First-principles data

pristine Rh(111), surface Rh atom (bonded to 9 Rh, and to F of the adsorbate; level with the adsorbate-free surface's top heavy atom; one of 8 alike) beside reacted ClF3 (split into Cl (on Rh) and 3 × F (on Rh)), areal coverage of 1.01 per square nanometer | r2SCAN ΔSCF on r2SCAN+rVV10 geometries (remark: its lab check passed, but had no case like this; other products may be lower) | rhodium 3d5/2 electron binding energy below the Fermi level after calibration against a single experimental peak 306.91 eV | binding energy offset of the rhodium 3d5/2 photoemission peak from the substrate's own peak -0.31 eV | Rh 3d5/2 initial-state shift vs. the substrate line -0.32 eV | relaxation contribution to the Rh 3d5/2 chemical shift with respect to the substrate peak 0.01 eV